{"formula": "Al1 Sb1 Se1 Zn1", "sg": "Pmn2_1", "xc": "HSE06", "calculated Eg (direct) [eV]": 1.41, "volumetric mass density [g/cm³]": 4.63, "energy above the convex hull of competing phases [meV/atom]": 28}
{"formula": "thallium mercury tin telluride Tl2HgSnTe4", "sg": "I-42m", "xc": "r2SCAN+rVV10", "frequency of the lowest-lying optical mode [1/cm]": 24, "maximum zone-center phonon frequency with LO-TO splitting [1/cm]": 192, "frequency ω for in-phase motion of thallium and its periodic copies [1/cm]": 39}
{"formula": "zircon-type YAsO4", "sg": "I41/amd", "case": "temperature: 300", "xc": "Boltzmann equation in PET-MAD, on a structure that the potential relaxed and DFT didn't", "wave-like tunneling fraction of κL at 300 K from the Boltzmann transport equation with a machine learning potential [%]": 3, "4-phonon scattering normalised by total scattering for heat-transporting modes at 300 K (phonon Boltzmann equation, MLFF) [%]": 6, "thermal-conductivity-weighted median phonon mean free path at 300 K from the BTE with a machine-learning interatomic potential [nm]": 35.9}
{"formula": "lanthanum tungsten oxide La2WO6", "sg": "Ccce", "xc": "r²SCAN", "volumetric mass density [g/cm³]": 6.84, "energy above the convex hull of competing phases [meV/atom]": 17, "cohesive energy Ec [eV atom⁻¹]": 6.91}
{"formula": "SbF4", "sg": "C2", "xc": "HSE06", "calculated band gap [eV]": 4.8}
{"formula": "Hf-Sn compound HfSn", "sg": "P2_13", "xc": "r²SCAN", "calculated band gap [eV]": 0.0}
{"formula": "Br2 Ge2 Se1", "sg": "Pmn2_1", "xc": "r2SCAN+rVV10", "energy separation between the highest and second-highest valence bands at the VBM k-point [eV]": 0.90, "minimum energy separation to the next conduction band for states near the CBM [eV]": 0.00, "minimum VB1–VB2 splitting over states near the VBM [eV]": 0.65, "magnitude of the exchange splitting of the conduction band edge [eV]": 0.00, "splitting between the spin-up and spin-down valence band maxima [eV]": 0.00, "average in-plane hole effective mass [m0]": 0.28}
{"formula": "strontium calcium tin sulfide Sr2Ca2SnS5", "sg": "C2", "xc": "r²SCAN", "formation enthalpy [eV atom⁻¹]": -2.0}
{"formula": "KSb2", "sg": "Fd-3m", "xc": "PBE", "total magnetic moment per atom [μB/atom]": 0.0}
{"formula": "Al1 Ge2 Nb12 Sb1", "sg": "Fm-3", "xc": "r²SCAN", "volumetric mass density [g/cm³]": 8.35, "cohesive energy Ec [eV atom⁻¹]": 6.00, "DOS at the Fermi level [per eV per atom]": 1.422}
{"formula": "LiSr3SbO6", "sg": "R-3c", "xc": "r²SCAN", "formation enthalpy [eV atom⁻¹]": -2.6}
{"formula": "calcium platinum nitride CaPtN", "sg": "P-6m2", "xc": "r2SCAN+rVV10", "V/N [A^3/atom]": 20}